First-principles data

OH-terminated amorphous HfO<sub>2</sub> (6.7 OH nm⁻²), reaction OH* + HCOOH → O2CH* + H2O, 1.19 nm² periodic slab, gas held at 10 Pa
functional: transition-state theory on rev-vdW-DF2//r2SCAN+rVV10
remark: this method missed its lab check on sticking probabilities; an upper limit; no saddle was found; one patch of a glass that a learned potential made
log10 of the reactive sticking coefficient at 250 °C: 0.0

bare (110) face of molybdenum, reaction Mo(C6H6)2 → C12H11Mo* + H* (by C-H scission), 1.12 nm² periodic slab, gas held at 10 Pa
functional: transition-state theory on optB88-vdW//r2SCAN+rVV10
remark: r2SCAN+rVV10 missed its lab check on sticking probabilities; a structure isn't fully relaxed; crowded by its periodic images
log10 of the reactive sticking coefficient at 250 °C: 0.0

OH-terminated amorphous TiO<sub>2</sub> (4.1 OH nm⁻²), reaction [C4H9S]* + Ti(NMe2)4 → NMe2* + [C4H9S]Ti(NMe2)3 (Ti(NMe2)4 = tetrakis(dimethylamido)titanium) at a full inhibitor layer of butanethiol (bound by BuSH + OH* → C4H9S* + H2O; 2.7 per nm²), 1.46 nm² periodic slab, gas held at 10 Pa
functional: transition-state theory on rev-vdW-DF2//r2SCAN+rVV10
remark: not checked against measurements; no saddle was found; one patch of a glass that a learned potential made; the products lie above the transition state; with estimated vibrations
log10 of the reactive sticking coefficient at 250 °C: -2.6

oxidative addition reaction Co(CO)<sub>3</sub> + NH<sub>3</sub> → CoH(NH<sub>2</sub>)(CO)<sub>3</sub> in the gas phase
functional: transition-state theory with Eckart tunneling on ωB97M-V//ωB97X-D3(BJ)
remark: this method missed its lab check on rates; may be far slower at low pressure
log10(k<sub>∞</sub>/k<sub>coll</sub>) at 100 °C: -16.6
log10(k<sub>∞</sub>/k<sub>coll</sub>) at 200 °C: -13.9
log10(k<sub>∞</sub>/k<sub>coll</sub>) at 300 °C: -12.1
log10(k<sub>∞</sub>/k<sub>coll</sub>) at 400 °C: -10.8

OH-terminated amorphous SiO<sub>2</sub> (4.1 OH nm⁻²), reaction [C4H9O3P]H* + Hf(OtBu)4 → [C4H9O3P]Hf(OtBu)3* + tBuOH (Hf(OtBu)4 = tetrakis(tert-butoxo)hafnium) at a full inhibitor layer of butylphosphonic acid (bound by BuPO3H2 + OH* → PC4H10O3* + H2O; 3.4 per nm²), less one molecule per cell,, 1.45 nm² periodic slab, gas held at 10 Pa
functional: transition-state theory on HSE06-D3(BJ)//r2SCAN+rVV10
remark: not checked against measurements; an upper limit; one patch of a glass that a learned potential made; the slab has a lower form; with estimated vibrations
log10 of the reactive sticking coefficient at 250 °C: 0.0

homogeneous gas-phase protolytic reaction between AlCl3 and HI producing AlCl2I and HCl
functional: transition-state theory with Eckart tunneling on ωB97M-V//ωB97X-D3(BJ)
remark: this method missed its lab check on rates
log10(k<sub>∞</sub>/k<sub>coll</sub>) at 100 °C: -4.5
log10(k<sub>∞</sub>/k<sub>coll</sub>) at 200 °C: -4.3
log10(k<sub>∞</sub>/k<sub>coll</sub>) at 300 °C: -4.2
log10(k<sub>∞</sub>/k<sub>coll</sub>) at 400 °C: -4.0

protonolysis reaction SiH(CH<sub>3</sub>)<sub>3</sub>(g) + N<sub>2</sub>H<sub>4</sub>(g) → SiH(CH<sub>3</sub>)<sub>2</sub>(NHNH<sub>2</sub>)(g) + CH<sub>4</sub>(g)
functional: transition-state theory with Eckart tunneling on ωB97M-V//ωB97X-D3(BJ)
remark: this method missed its lab check on rates
log10(k<sub>∞</sub>/k<sub>coll</sub>) at 100 °C: -31.5
log10(k<sub>∞</sub>/k<sub>coll</sub>) at 200 °C: -25.9
log10(k<sub>∞</sub>/k<sub>coll</sub>) at 300 °C: -22.2
log10(k<sub>∞</sub>/k<sub>coll</sub>) at 400 °C: -19.6

bare (110) face of tungsten, reaction HfCp(NMe2)3 → C11H22HfN3* + H* (by C-H scission; HfCp(NMe2)3 = (cyclopentadienyl)tris(dimethylamido)hafnium) at a full inhibitor layer of ethanol (bound by EtOH → C2H5O* + ½ H2; 6.7 per nm²), less one molecule per cell,, 1.48 nm² periodic slab, gas held at 10 Pa
functional: transition-state theory on optB88-vdW//r2SCAN+rVV10
remark: not checked against measurements; the inhibitors move aside, over an unknown barrier; the reference layer relaxed to a lower form; with estimated vibrations
log10 of the reactive sticking coefficient at 250 °C: -24.7

AlN(0001) surface terminated by NH<sub>2</sub> on three quarters of the top Al and by NH<sub>3</sub> on the remaining quarter, reaction N-H* + Ru(acac)2(CO)2 → N-Ru(acac)(CO)2* + Hacac (Ru(acac)2(CO)2 = bis(acetylacetonato)dicarbonylruthenium), 1.00 nm² periodic slab, gas held at 10 Pa
functional: transition-state theory on optB88-vdW//r2SCAN+rVV10
remark: r2SCAN+rVV10 missed its lab check on sticking probabilities; a higher saddle may lie on the way; no saddle was found; the polar slab has an unscreened field
log10 of the reactive sticking coefficient at 250 °C: -9.9

oxidative addition reaction RhH(CO)<sub>3</sub> + NH<sub>3</sub> → RhH<sub>2</sub>(NH<sub>2</sub>)(CO)<sub>3</sub> in the gas phase
functional: transition-state theory with Eckart tunneling on ωB97M-V//ωB97X-D3(BJ)
remark: this method missed its lab check on rates; may be far slower at low pressure
log10(k<sub>∞</sub>/k<sub>coll</sub>) at 100 °C: -25.0
log10(k<sub>∞</sub>/k<sub>coll</sub>) at 200 °C: -20.6
log10(k<sub>∞</sub>/k<sub>coll</sub>) at 300 °C: -17.7
log10(k<sub>∞</sub>/k<sub>coll</sub>) at 400 °C: -15.6

gas-phase reaction Ru(chd)(CO)2 + Si(NH2)4 → RuH(NHSi(NH2)3)(chd)(CO)2, second reactant: a molecular model of an amino group; surface modeled: silicon nitride; chd: 1,3-cyclohexadiene
functional: transition-state theory with Eckart tunneling on ωB97M-V//ωB97X-D3(BJ)
remark: not checked against measurements
log10(k<sub>∞</sub>/k<sub>coll</sub>) at 100 °C: -16.6
log10(k<sub>∞</sub>/k<sub>coll</sub>) at 200 °C: -14.5
log10(k<sub>∞</sub>/k<sub>coll</sub>) at 300 °C: -13.1
log10(k<sub>∞</sub>/k<sub>coll</sub>) at 400 °C: -12.1

gas-phase reaction MoOF4 + C6H5OH → MoO(OC6H5)F3 + HF, second reactant: a molecular model of a phenolic hydroxyl; surface modeled: an oxidised carbon mask, or a resist
functional: transition-state theory with Eckart tunneling on ωB97M-V//ωB97X-D3(BJ)
remark: not checked against measurements
log10(k<sub>∞</sub>/k<sub>coll</sub>) at 100 °C: -8.4
log10(k<sub>∞</sub>/k<sub>coll</sub>) at 200 °C: -7.9
log10(k<sub>∞</sub>/k<sub>coll</sub>) at 300 °C: -7.6
log10(k<sub>∞</sub>/k<sub>coll</sub>) at 400 °C: -7.3

gas-phase abstraction SiH(N(CH3)2)3 + OH → Si(N(CH3)2)3 + H2O
functional: transition-state theory with Eckart tunneling on ωB97M-V//ωB97X-D3(BJ)
remark: overstated, as the saddle lies below the reactants
log10(k<sub>∞</sub>/k<sub>coll</sub>) at 100 °C: -2.1
log10(k<sub>∞</sub>/k<sub>coll</sub>) at 200 °C: -2.5
log10(k<sub>∞</sub>/k<sub>coll</sub>) at 300 °C: -2.7
log10(k<sub>∞</sub>/k<sub>coll</sub>) at 400 °C: -2.8

amorphous Si<sub>3</sub>N<sub>4</sub> with surface densities of 4.3 NH<sub>2</sub> and 4.3 NH per nm², reaction N-H* + TaCl5 → N-TaCl4* + HCl, 1.16 nm² periodic slab, gas held at 10 Pa
functional: transition-state theory on optB88-vdW//r2SCAN+rVV10
remark: r2SCAN+rVV10 missed its lab check on sticking probabilities; its edge-sharing tetrahedra may be unusually reactive; one patch of a glass that a learned potential made; the slab has a lower form
log10 of the reactive sticking coefficient at 250 °C: 0.0

ligand-exchange pathway from NbI<sub>5</sub> + SiH<sub>2</sub>Cl<sub>2</sub> to NbClI<sub>4</sub> + SiH<sub>2</sub>ClI in the gas phase
functional: transition-state theory with Eckart tunneling on ωB97M-V//ωB97X-D3(BJ)
remark: not checked against measurements
log10(k<sub>∞</sub>/k<sub>coll</sub>) at 100 °C: -16.5
log10(k<sub>∞</sub>/k<sub>coll</sub>) at 200 °C: -14.3
log10(k<sub>∞</sub>/k<sub>coll</sub>) at 300 °C: -12.8
log10(k<sub>∞</sub>/k<sub>coll</sub>) at 400 °C: -11.8

the gas-phase reaction SiCl3(CH2CH2CH3) + Si(NH2)(OSiH3)3 → SiCl2(NH2)(CH2CH2CH3) + SiCl(OSiH3)3, second reactant: a molecular model of an amino group on oxide; surface modeled: silicon oxynitride
functional: transition-state theory with Eckart tunneling on ωB97M-V//ωB97X-D3(BJ)
remark: not checked against measurements; another path may be far faster
log10(k<sub>∞</sub>/k<sub>coll</sub>) at 100 °C: -15.5
log10(k<sub>∞</sub>/k<sub>coll</sub>) at 200 °C: -14.2
log10(k<sub>∞</sub>/k<sub>coll</sub>) at 300 °C: -13.3
log10(k<sub>∞</sub>/k<sub>coll</sub>) at 400 °C: -12.7